{"compound": "ordered Mg0.5Cd0.5BeS2", "space_group": "Pc", "system": "phosphorus substitutional on sulfur", "method": "r2SCAN, against HSE06's band edges", "donor ionisation energy (EC − ED) [eV]": 2.99, "acceptor ionization energy ΔEA from the valence band edge [eV]": 1.46, "distance of the deepest charge transition level from the closer band edge [eV]": 1.46, "acceptor-related emission peak energy [eV]": 2.19, "classical barrier for nonradiative carrier capture [eV]": 2.33}
{"compound": "zinc-blende GaAs", "space_group": "F-43m", "system": "hydrogen at an interstitial site", "method": "r2SCAN, against HSE06's band edges", "donor ionisation energy (EC − ED) [eV]": 0.52, "acceptor ionization energy ΔEA from the valence band edge [eV]": 0.83, "distance of the deepest charge transition level from the closer band edge [eV]": 0.52, "formation energy of interstitial H⁺ with the Fermi level at the valence band maximum [eV]": 1.49}